amorphous InGaZnO4 of low density (5.53 g/cm³), O atom (bonded to 2 In and 2 Zn; 2.96 Å from the defect) at interstitial H (charge -1; as a hydroxyl; nearest metals Ga at 2.6 Å, Ga at 2.7 Å, Zn at 2.8 Å, In at 2.9 Å and In at 3.0 Å); DFT-r2SCAN (remark: not checked against measurements; a learned potential made the glass; metals trap two of the electrons, and in HSE06 such forms are almost never as stable as charge +1; includes a lasting rearrangement of the glass; without the cell's charged background, about 0.2 eV higher per unit of positive charge; with the core hole its sign may differ); initial-state O 1s binding-energy shift (relative to its element's mean in the defect-free film): 0.03 eV; initial-state O 1s binding-energy shift (relative to the same atom without the defect): -0.05 eV
non-crystalline In–Ga–Zn oxide with [In]:[Ga]:[Zn] = 4:1:1, O atom (bonded to 4 In; 3.78 Å from the defect) at interstitial H (charge +1; as a hydroxyl; nearest metals In at 2.4 Å, In at 2.6 Å, In at 2.7 Å, Zn at 2.7 Å and In at 3.1 Å); DFT-r2SCAN (remark: not checked against measurements; a learned potential made the glass; without the cell's charged background, about 0.2 eV higher per unit of positive charge; with the core hole its sign may differ); initial-state O 1s binding-energy shift (relative to its element's mean in the defect-free film): 0.04 eV; initial-state O 1s binding-energy shift (relative to the same atom without the defect): 0.23 eV